| Formula | Symmetry | Functional | Result |
|---|---|---|---|
| IrO12Pm6 | R-3 | DFT (r2SCAN) | in-plane (ab) electron effective mass 27 m₀; me* along c 33 m₀ |
| Ir3Zn | I4/mmm | DFT (r2SCAN) | orbital-resolved DOS at EF for Ir 5d (eV⁻¹ per Ir atom) 0.58; orbital-resolved DOS at EF for Zn 3d (eV⁻¹ per Zn atom) 0.020 |
| C6H14Cl2MnN2O4 | P21 | r2SCAN+rVV10 | average partial charge on nitrogen by Bader partitioning -1.33 e; average partial charge on hydrogen by Bader partitioning 0.26 e; average partial charge on manganese by Bader partitioning 1.53 e; average partial charge on carbon by Bader partitioning 0.67 e; average partial charge on oxygen by Bader partitioning -1.24 e; average partial charge on chlorine by Bader partitioning -0.76 e |
| LiBaAs | P-6m2 | r2SCAN+rVV10 | average Bader volume per Li atom 4.0 Å³; average Bader volume per Ba atom 30.3 Å³; average Bader volume per As atom 46.0 Å³ |